T2-Mo5B2Si, at 5 GPa
functional: AM05
theoretical band gap: 0.00 eV
measured: Mo5B2Si (Mo5B2Si type (T2 phase), I4/mcm) at ambient pressure: band gap 0 eV (a metal, no gap)

ordered Sc0.6Al0.4N in #139
functional: revPBE
remark: doubtful: it includes the strain energy of another functional's geometry
formation energy: -1.54 eV/atom

ordered Sn0.25Si0.75 in #115, -1.5% equibiaxial strain in (001)
functional: GGA-PBE
lowest optical phonon at the zone centre (negative if imaginary): 95.47 cm⁻¹

AlBP2 in Pm, +1% uniaxial strain along [001], other dimensions held
functional: PBE0@PBE
theoretical band gap: 1.98 eV

InSc2YN4 in #10
functional: GGA-PBEsol
hole mass (harmonic mean over directions): 0.397 m_e

CoFe2Mn2 in #8
functional: GGA-PBEsol
theoretical band gap: 0.00 eV

InGaN2 in P3m1, -3% uniaxial strain along [1-100]
functional: GGA-PBE
remark: without LO-TO splitting
highest zone-center phonon frequency: 628 cm-1

CaZnPt2F12 in P-1
functional: PET-MAD-S 1.6 (machine-learned potential)
remark: without LO-TO splitting
highest zone-center phonon frequency: 621 cm-1

Ca2CdGe in Fmmm
functional: PBE+D3
density of states within about 0.4 eV of the Fermi level: 0.378 states/eV per atom

ZrSiC2 in #186
functional: PET-OMat-S+D3(BJ) (machine-learned potential)
remark: without LO-TO splitting
highest zone-center phonon frequency: 798 cm-1

tungsten triselenide in #113, -0.8% equibiaxial strain in (001)
functional: PBE+D3(BJ)
lattice constant a: 11.71 Å
lattice constant c: 3.866 Å
density: 5.276 g/cm³
mean distance to the nearest neighbour: 2.309 Å
shortest distance from W to its first shell of neighbours: 2.267 Å
longest distance from W to its first shell of neighbours: 2.438 Å

Sn2TiSiO8 in #2
functional: GGA-PBEsol
lowest optical phonon at the zone centre (negative if imaginary): 66.09 cm⁻¹

AlNaSi in #129, +2.25% equibiaxial strain in (001)
functional: LDA
lowest optical phonon at the zone centre (negative if imaginary): 116.5 cm⁻¹

BiTiSc2O6 in #146
functional: optB88-vdW
largest spin moment on one atom: 0.314 μB

Ga5AlP6 in P3m1
functional: GGA-PBEsol
volume: 20.6 Å³/atom

zinc-blende boron antimonide
functional: GGA-PBE
density: 6.002 g/cm³
mean distance to the nearest neighbour: 2.284 Å
lattice constant a: 5.274 Å
mean distance from the Sb site to its 4 nearest neighbours: 2.284 Å